{"compound": "wurtzite AlN", "space_group": "P63mc", "system": "Mn_i diffusion, path: the lowest for long-range travel within one plane, charge +2", "method": "DFT (PBEsol)", "remark": "not checked against measurements", "diffusion barrier [eV]": 1.18, "migration volume ΔVm = ∂Em/∂P [Å3]": 2.5}
{"compound": "pristine (101) face of TiO2 in the anatase structure", "system": "ordered monolayer of the amine C4H11N (R-NH2 → RNH2*, R = butyl), grafting density 3.45 molecules/nm², 2 per simulation cell", "method": "rev-vdW-DF2", "remark": "this kind of calculation missed its lab check; such changes were mostly too negative", "ΔWF upon coating (vacuum-level offset, band bending not included) [eV]": -2.17}
{"compound": "O at the 86° (8 -9 1 5)/(4 -3 -1 -15) asymmetric GB in hcp Ru", "system": "lowest-energy solute arrangement identified, 1.93 per nm²", "method": "r2SCAN + Landauer transport", "remark": "this method missed its lab check on pure metals' clean boundaries; the solute changed the boundary's structure", "impurity-induced excess boundary resistance (resistance × area) [fΩ m²]": 0.026, "AR [fΩ m²]": 0.840, "1 − T̄ for electrons incident from the (8 -9 1 5) grain (T̄ = mean transmission probability) [%]": 55.0, "1 − T̄ for electrons incident from the (4 -3 -1 -15) grain (T̄ = mean transmission probability) [%]": 60.8, "area-normalized Landauer conductance [×10¹⁵ S/m²]": 0.6901}
{"compound": "orthorhombic NiSi", "space_group": "Pnma", "system": "(100)-oriented single crystal, current in the (100) plane at 90° to [010], completely diffuse boundary scattering at the surfaces", "method": "r2SCAN + a Boltzmann size-effect model", "remark": "not checked against measurements; its bulk resistivity comes from a calculation that missed its lab check", "square-wire resistivity at 295 K and 5 nm linewidth [micro-ohm cm]": 25.7, "square-wire resistivity at 295 K and 10 nm linewidth [micro-ohm cm]": 18.3, "square-wire resistivity at 295 K and 20 nm linewidth [micro-ohm cm]": 14.1}
{"compound": "monoclinic HfO2", "space_group": "P21/c", "system": "C on O's site next to Si on Hf's site, charge +3, at a 3-fold site of O, C1 symmetry", "method": "DFT (r2SCAN)", "shortest C–O bond length at the defect [Å]": 1.335, "⟨d(Si–O)⟩ over 2 O neighbors of the defect Si [Å]": 1.735, "total spin moment m_spin [μB]": 1}
{"compound": "gaseous GaH2(NH3)", "system": "name: amminedihydridogallium", "method": "r2SCAN-D4//ωB97X-D3(BJ)", "remark": "not checked against measurements", "vertical ionization potential [eV]": 6.73, "adiabatic ionization energy (AIE) [eV]": 5.71, "AEA to a weakly bound anionic complex of fragments [eV]": 0.63, "VDE (fragmented anion, loosely held together) [eV]": 1.67}
{"compound": "Cu(CH3CH(CH2)NC(CH3)NCH(CH3)CH3) adsorbed on Al-terminated θ-CuAl2(001)", "method": "rev-vdW-DF2", "net QTAIM charge on the adsorbate [e]": -1.93, "Δφ on adsorption at 1.83 nm² per adsorbate [eV]": -0.57, "largest harmonic frequency of the adsorbed species [1/cm]": 3090}
{"compound": "Cu in place of one Al atom 2.1 Å below the Al/Co-terminated CoAl(110) surface", "method": "RPBE on rescaled rev-vdW-DF2 geometries", "remark": "the same calculation in rev-vdW-DF2 missed its lab check on pure metals", "reaction energy ΔE for host + Cu(s) → Cu-substituted host + Al(s) [eV]": 1.82, "segregation energy relative to the equivalent site 4.1 Å below the surface (negative if this site is favored) [eV]": 0.07}